Calculated properties

Q: What does r2SCAN+SOC give for holes in HfNbO₁₂P₃ [R3c, rhombohedral] (remark: The holes are so heavy that they may hop rather than move in bands, which the calculation assumes)?
A: The Seebeck coefficient α for a doping density of 1e+18/cm³ at 900 K is 836 uV/K, the Seebeck coefficient α for a doping density of 1e+19/cm³ at 900 K is 637 uV/K, the Seebeck coefficient α for a doping density of 1e+20/cm³ at 900 K is 439 uV/K and the Seebeck coefficient α for a doping density of 1e+21/cm³ at 900 K is 240 uV/K.

Q: What does r2SCAN+rVV10 give for Ge₂S₃Sb [P2₁/m, monoclinic] (at 300 K) (remark: metallic, and in good metals electrons carry most of the heat; the lattice part leaves out scattering by electrons, so may be too high)?
A: The κ_L,a is 0.69 W/mK, the lattice contribution to the b-axis thermal conductivity is 5.3 W/mK and the κ_L,c is 0.82 W/mK.